DFT results

| Crystal | System | Functional | Remark | Bader charge of the molecule [e] | Bond length in the molecule [Å] | Largest displacement of an atom of the glass [Å] | Strain energy of the glass [eV] |
|---|---|---|---|---|---|---|---|
| densified amorphous SiO2 | one Cl2 molecule, at one cell's lowest site, centred 2.48 Å from the nearest atom of the undisturbed glass, closest contact Cl to O 2.61 Å, at rest | r²SCAN+rVV10 | the glass is a bond-switching model; for the intact gas, which may also react with the glass | -0.02 | 1.969 | 0.38 | 0.31 |